DFT results

With HISS, we obtain for neutral V(Cu) (6-fold site) in lanthanum copper oxide LaCu7O12 (Im-3, #204) (40 atoms/cell) a density of states within about 0.4 eV of the Fermi level of 0.128 states/eV per atom. With r2SCAN, we obtain for neutral N(i) in intermetallic TaMo (P4mm, #99) (24 atoms/cell) a density of states within about 0.4 eV of the Fermi level of 0.522 states/eV per atom.